{"compound": "Fe6 Mn1 Ni1 Pt2", "space_group": "P4mm, No. 99", "system": "Cr on the Fe site (next to 8 Fe and 4 Ni), doped with 8.33% chromium", "method": "r2SCAN", "remark": "doubtful", "DOS within ~0.4 eV of EF [states/eV per atom]": 0.766, "spin polarisation in the vicinity of the Fermi level [%]": -26.98, "total spin moment ms of the cell [μ_B]": 35.25, "maximum local spin moment [μ_B]": 3.079}
{"compound": "Pd2 Rh1", "space_group": "I4/mmm, No. 139", "system": "Ir on the Rh site, 1 in every 9 substituted", "method": "PBEsol", "DOS within ~0.4 eV of EF [states/eV per atom]": 1.647, "spin polarisation in the vicinity of the Fermi level [%]": -3.06, "total spin moment ms of the cell [μ_B]": 7.817, "maximum local spin moment [μ_B]": 0.512}
{"compound": "infinite-layer SrCuO2", "space_group": "P4/mmm", "system": "V substituting for Sr, 1 in 8", "method": "HSE06", "DOS within ~0.4 eV of EF [states/eV per atom]": 0.079, "spin polarisation in the vicinity of the Fermi level [%]": -97.40, "total spin moment ms of the cell [μ_B]": 9, "maximum local spin moment [μ_B]": 1.736}
{"compound": "Hf2 Pt1 V1", "space_group": "P4/mmm, No. 123", "method": "PBEsol", "mean atomic volume [Å^3/atom]": 17.3}
{"compound": "Al3 Ga4 In1 P8", "space_group": "Pm, No. 6", "system": "Ge on the Ga site (site 3 of 3), 1 in every 8 substituted", "method": "r2SCAN", "a [Å]": 6.762, "unit cell dimension b [Å]": 7.821, "lattice parameter c [Å]": 6.750, "average distance from the dopant site to its 4 nearest neighbors [Å]": 2.414, "atomic volume change ΔΩ/Ω0 [%]": 0.473}
{"compound": "Ag1 Au1 K2 O4", "space_group": "Pm, No. 6", "method": "r2SCAN+D3(BJ)-ATM", "remark": "doubtful: it relaxed to a cell whose proportions differ from the given one's by over 8%", "calculated widest band gap in the vicinity of the Fermi level [eV]": 1.014, "calculated electronic gap between occupied and empty levels [eV]": 1.014}
{"compound": "Pb3 S2 Se2 Sn1", "space_group": "Pmm2, No. 25", "system": "P on the Se site (next to 6 Pb), 1 in every 8 substituted", "method": "PBEsol", "substitutional energy [eV]": 1.58}
{"compound": "Co1 Ge4 La2 Pt3", "space_group": "C222, No. 21", "system": "Pd on the Pt site (4-fold site), 1 in every 9 substituted", "method": "HSE06", "remark": "doubtful: it includes the strain energy of another functional's geometry", "substitutional energy [eV]": 0.29}
{"compound": "C4 Cr1 Mo2 W1", "space_group": "Imm2, No. 44", "method": "OFR2", "DOS within ~0.4 eV of EF [states/eV per atom]": 0.264}
{"compound": "Ti2FeIr", "space_group": "Fm-3m", "system": "(110) surface, 6.4 Å film", "method": "LDA", "remark": "doubtful: it includes the strain energy of another functional's geometry", "surface energy γ [J m-2]": 2.76}
{"compound": "Sn1 Ti1 Zr1", "space_group": "P4/nmm, No. 129", "method": "PBEsol+DMFT", "maximum long-time d-shell magnetic moment in the paramagnetic phase [μ_B]": 0.420, "max. instantaneous d moment [μ_B]": 1.698, "QP mass enhancement": 1.364}
{"compound": "Ag1 Co1 Ti4", "space_group": "P4/mmm, No. 123", "method": "PBEsol+DMFT", "maximum long-time d-shell magnetic moment in the paramagnetic phase [μ_B]": 0.340, "max. instantaneous d moment [μ_B]": 1.685}
{"compound": "SrCaO4", "space_group": "C2", "system": "La substituting for Ca, 1 in 9", "method": "r2SCAN", "total spin moment ms of the cell [μ_B]": 1, "maximum local spin moment [μ_B]": 0.521}
{"compound": "MnIr8", "space_group": "I4/mmm", "method": "PBEsol", "DOS within ~0.4 eV of EF [states/eV per atom]": 0.872, "spin polarisation in the vicinity of the Fermi level [%]": 5.32, "maximum local spin moment [μ_B]": 2.046}
{"compound": "S3 Zr2", "space_group": "C2/m, No. 12", "system": "neutral vacant S site (site 2 of 2), supercell size: 30 atoms, chemical potential limit: S-rich", "method": "PBEsol", "formation enthalpy [eV]": 3.63}
{"compound": "As3 P1 Si2 Zn2", "space_group": "C2, No. 5", "system": "S on the P site, 1 in every 4 substituted", "method": "HSE06", "calculated electronic gap between occupied and empty levels [eV]": 0.000}